[PET-MAD] Y5Hf3N8 (space group R-3m), temperature: 1600: difference between the largest and the smallest expansion along the cell's axes, from 300 K to 1600 K, in dynamics under a universal potential = 0.5 10⁻⁶/K